Computed values

r2SCAN run on CaCoRhB2 [I-4m2] finished: first-neighbor distance r(Co–B) = 2.03 angstrom, first-neighbor distance r(Rh–B) = 2.03 angstrom, first-neighbor distance r(Ca–Co) = 3.08 angstrom
r2SCAN+rVV10 run on Cl8KNp2Rb [P-1, triclinic] finished: first-neighbor distance r(Np–Cl) = 2.70 angstrom, first-neighbor distance r(K–Cl) = 3.02 angstrom, first-neighbor distance r(Rb–Cl) = 3.24 angstrom
r2SCAN+rVV10 run on RbNaZrTe3 [C2/c] finished: occupied Te 5p band center relative to the valence band maximum = -1.90 eV
r2SCAN+rVV10 run on Ba2Ag2Se3 [C2/m] finished: E above hull = 24 meV atom⁻¹, energy of cohesion = 4.11 eV atom⁻¹, density = 6.15 g/cm^3
r2SCAN run on CsCrO3Cl [Pnma] finished: electron DOS mass m_de = 14 m0, effective DOS N_c (T = 300 K) = 1.4e+21 per cm³, energy separation between the two lowest conduction bands = 0.00 eV, hole effective mass = 6.1 m0, hole DOS effective mass = 9.0 m0, valence-band effective DOS at room temperature = 6.8e+20 per cm³
HSE06 run on Cl3Cs3O8S2Sn2 [C2/m, monoclinic] finished: calculated VBM–CBM gap = 3.97 eV
r2SCAN run on Na3LiPb2O6 [C2/m] finished: m* of holes at 2° from the a-axis = 2.8 m0, b-axis hole effective mass = 3.2 m0, hole effective mass m_h* at 2° from the (001) normal = 12 m0
r2SCAN run on LaO3Pd [R-3c, rhombohedral] finished: ω_p = 3.51 eV, √⟨v_F²⟩ = 4.45 ×10⁵ m/s, ρ_0 × λ = 19.0 ×10⁻¹⁶ Ω m², minimum plasma frequency = 3.37 eV, maximum plasma frequency = 3.58 eV, ρ_0λ along the best axis = 18.5 ×10⁻¹⁶ Ω m²